Y$_{2}$CS (P6$_{3}$/mmc, No. 194); HSE06; energy of formation: -1.48 eV/atom
Cs$_{2}$TeI$_{4}$ (I4/mmm, No. 139); LDA; energy of formation: -1.25 eV/atom
BaPtTe (P6$_{3}$/mmc, No. 194); PBEsol; energy of formation: -1.08 eV/atom
K$_{3}$NaS$_{2}$ (P-4m2, No. 115); PBEsol; energy of formation: -1.04 eV/atom
K$_{3}$RbPd$_{2}$H$_{4}$ (Amm2, No. 38); MACE-MPA-0 (machine-learned potential); energy of formation: -0.27 eV/atom
Mg$_{4}$TeSe$_{3}$ (Pm-3m, No. 221); r2SCAN; energy of formation: -1.30 eV/atom
AuGa4AlSb6 (P3m1); vdW-DF2; energy of formation: -0.16 eV/atom
ScInN$_{2}$ (R-3m, No. 166); PET-OMAD-S (machine-learned potential); energy of formation: -0.94 eV/atom